DFT results

Within HSE06 on r²SCAN geometries, an O atom (bonded to 1 In, 1 Ga and 2 Zn; 2.84 Å from the defect) at an O vacancy (charge +2; the missing O was bonded to 1 In, 1 Ga and 2 Zn; nearest metals Ga at 2.0 Å, Zn at 2.1 Å, Zn at 2.2 Å, In at 2.4 Å and Ga at 3.5 Å) in InGaZnO₄ (amorphous) (remark: such values missed their lab check; a learned potential made the glass) is found to have a C_Q(¹⁷O) of -3.00 MHz.
An O atom (bonded to 3 In; 2.82 Å from the defect) at an O vacancy holding two H (charge 0; as two H on metals; the missing O was bonded to 3 In; nearest metals In at 1.9 Å, In at 2.2 Å, In at 2.3 Å, Zn at 2.9 Å and Zn at 3.2 Å) in amorphous In-Ga-Zn-O (In:Ga:Zn = 4:2:3) was studied in r2SCAN meta-GGA (remark: such values missed their lab check; a learned potential made the glass; the sign means little, as η is near 1), where its C_Q(¹⁷O) equals 5.07 MHz and its EFG asymmetry parameter η equals 0.92.
An O atom (bonded to 3 Ga and 1 Zn; 3.84 Å from the defect) at an O vacancy (charge +2; the missing O was bonded to 1 In and 2 Ga; nearest metals Ga at 2.1 Å, Ga at 2.3 Å, Ga at 2.5 Å, In at 2.9 Å and Ga at 2.9 Å) in amorphous In-Ga-Zn-O (In:Ga:Zn = 1:4:1) was studied in LAK on r²SCAN geometries (remark: such values missed their lab check; a learned potential made the glass), where its C_Q(¹⁷O) equals 2.86 MHz.
An O atom (bonded to 1 In and 2 Ga; 3.00 Å from the defect) at interstitial H (charge -1; as H on metal; nearest metals In at 1.9 Å, In at 2.0 Å, Ga at 2.8 Å, Ga at 3.0 Å and In at 3.3 Å) in amorphous In-Ga-Zn-O (In:Ga:Zn = 2:2:1) was studied in LAK on r²SCAN geometries (remark: such values missed their lab check; a learned potential made the glass; usually not the lowest form at this charge), where its C_Q(¹⁷O) equals 4.85 MHz.
Within LAK on r²SCAN geometries, an O atom (bonded to 3 In and 1 Zn at 1.94 to 2.27 Å) in amorphous In-Ga-Zn-O (In:Ga:Zn = 3:1:2) (sample 2, generated by quenching, no defect introduced) (remark: such values missed their lab check; a learned potential made the glass) is found to have a C_Q(¹⁷O) of -3.02 MHz.
Within HSE06 on r²SCAN geometries, an O atom (bonded to 3 Ga at 1.85 to 1.96 Å) in Ga₂O₃ (amorphous) (sample 1, generated by quenching, no defect introduced) (remark: such values missed their lab check; a learned potential made the glass) is found to have a C_Q(¹⁷O) of 6.10 MHz.
Within HSE06 on r²SCAN geometries, an O atom (bonded to 2 In and 1 Zn; to 2 In and 2 Zn without the defect; 2.68 Å from the defect) at an O vacancy (charge 0; the missing O was bonded to 1 In and 3 Zn; nearest metals In at 1.7 Å, Zn at 1.7 Å, Zn at 1.7 Å, Zn at 2.6 Å and Zn at 3.3 Å) in indium zinc oxide (amorphous, 1 In per 1 Zn) (remark: such values missed their lab check; a learned potential made the glass) is found to have a C_Q(¹⁷O) of 4.09 MHz.
An O atom (bonded to 1 Ga and 2 Zn; 3.33 Å from the defect) at interstitial H (charge -1; as H on metal; nearest metals In at 1.8 Å, Ga at 2.4 Å, Zn at 2.6 Å, Zn at 2.7 Å and Ga at 3.3 Å) in amorphous In-Ga-Zn-O (In:Ga:Zn = 1:1:4) was studied in LAK on r²SCAN geometries (remark: such values missed their lab check; a learned potential made the glass; usually not the lowest form at this charge), where its C_Q(¹⁷O) equals 4.98 MHz.
An O atom (bonded to 1 In, 1 Ga and 1 Zn; to 2 In, 1 Ga and 1 Zn without the defect; 2.42 Å from the defect) at interstitial H (charge +1; as a hydroxyl; nearest metals In at 2.6 Å, In at 2.6 Å, In at 2.7 Å, In at 2.8 Å and Zn at 3.5 Å) in amorphous In-Ga-Zn-O (In:Ga:Zn = 5:1:6) was studied in HSE06 on r²SCAN geometries (remark: such values missed their lab check; a learned potential made the glass; includes a lasting rearrangement of the glass), where its C_Q(¹⁷O) equals 5.41 MHz.
An O atom (bonded to 2 In and 2 Zn at 1.98 to 2.17 Å) (the higher in coupling of 2 such) in amorphous In-Ga-Zn oxide (In:Ga:Zn = 5:1:3) (defect-free, quenched sample 1) was studied in r2SCAN meta-GGA (remark: such values missed their lab check; a learned potential made the glass), where its C_Q(¹⁷O) equals 2.10 MHz and its EFG asymmetry parameter η equals 0.39.
Within r2SCAN meta-GGA, an O atom (bonded to 3 In and 1 Zn; 3.94 Å from the defect) at interstitial H (charge +1; as a hydroxyl; nearest metals In at 2.5 Å, In at 2.7 Å, Zn at 2.7 Å, In at 2.9 Å and In at 3.1 Å) in amorphous In-Ga-Zn oxide (In:Ga:Zn = 10:1:1) (remark: such values missed their lab check; a learned potential made the glass) is found to have a C_Q(¹⁷O) of -2.43 MHz and an EFG asymmetry parameter η of 0.64.
Within r2SCAN meta-GGA, an O atom (bonded to 1 In, 1 Ga and 1 Zn; 2.18 Å from the defect) at interstitial H (charge +1; as a hydroxyl; nearest metals Zn at 2.5 Å, Zn at 2.5 Å, Zn at 2.5 Å, In at 2.6 Å and Zn at 3.1 Å) in amorphous In-Ga-Zn oxide (In:Ga:Zn = 1:3:6) (remark: such values missed their lab check; a learned potential made the glass) is found to have a C_Q(¹⁷O) of 5.49 MHz and an EFG asymmetry parameter η of 0.14.